Crystal, Symmetry, Theory, Result
ScTi₅N₃, P2/m, r2SCAN, bulk modulus B 197 GPa
TaNb2Pb, P4/nmm, r2SCAN+rVV10, crystallographic density Dx 11.48 g/cm^3; E_coh per atom 6.14 eV/atom; density of states at the Fermi level 0.863 per eV per atom
HgIn2GaSnP5, C2, r2SCAN+rVV10, crystallographic density Dx 5.32 g/cm^3; energy relative to the most stable decomposition products 28 meV atom⁻¹; E_coh per atom 3.26 eV/atom
ZnBe₄O₅, Cmc2₁, r2SCAN, bulk modulus B 206 GPa